Computed values

compound; case; method; remark; result
interstitial oxygen near the interface between amorphous SiO2 and monolayer MoS2; 0.1 Å into the monolayer MoS2 from interface 1, bonded to 1 S at charge 0, bonded to 1 S at charge -2; HSE06+D3(BJ); "one site in one model; one charge is only metastable; a charge may be bound only by the small cell; this method missed its lab check"; "vertical trap level above EV of monolayer MoS2 for charge -1 to 0 1.80 eV; E(q = 0, geometry of q = -1) − E(q = 0, relaxed geometry) 0.42 eV; ΔQ = (Σ mi ΔR_i²)^½ between charge states 0 and -1 4.1 amu^½ Å"
near-interface V_O, amorphous Al2O3 on 1L MoS2; 2.1 Å into the amorphous Al2O3 from interface 1, at a site bonded to 3 Al; HSE06+D3(BJ); "one site in one model; a metastable level; not converged with the cell's size; this method missed its lab check; includes rebonding"; "vertical trap level above EV of monolayer MoS2 for charge 0 to +1 0.18 eV; E(q = +1, geometry of q = 0) − E(q = +1, relaxed geometry) 1.48 eV; ΔQ = (Σ mi ΔR_i²)^½ between charge states +1 and 0 3.4 amu^½ Å"